Calculated properties

Hf2TiSi3C6 [Cm]; PBEsol (remark: doubtful); hole mass (harmonic mean over directions) 1.125 m_e